DFT results

Calculations on GaAlBi2 (space group P3m1) (-4.5% uniaxial strain along [0001]) with r2SCAN+D3(BJ) yield a near-Fermi-level density of states (DOS, window half-width ≈ 0.2 eV) of 0.041 states/eV per atom.
With DFT (PBE), we obtain for ordered Zr0.75Ti0.25N (space group R-3m, #166) an average volume per atom of 11 Å³/atom.
With GFN1-xTB (tight binding), we obtain for SnSi2 (space group Imm2, #44) (sheared by +2.25% between the [010] and [001] axes) an energy relative to the unstrained structure of 1.479 meV atom⁻¹ and a shearing stress (τ) of 0.839 GPa.
With DFT (PBE), we obtain for Cu2Zn3O5 (space group R3m, #160) an average volume per atom of 12 Å³/atom.
With PBE+U, we obtain for Cs2NaFe3F12 (space group C2/m) an a-axis length of 13.13 Å, a b lattice parameter of 7.587 Å, a c-axis length of 7.608 Å and a β (conventional cell) of 125.1 degrees.
With GLLB-SC, we obtain for ordered Sn0.5Ge0.5TiO4 (space group P3, #143) (at 3 GPa) a calculated bandgap of 6.6 eV.
With DFT (r2SCAN), we obtain for HfZr2SiO8 (space group C2/m, #12) a ΔH_f of -3.5 eV atom⁻¹.
With DFT (LDA), we obtain for MnFe2Al (space group R-3m) (+2% biaxial strain in the (11-20) plane) a maximum local spin moment of 2.020 μB and an average in-plane stress (tensile positive) of 9.334 GPa.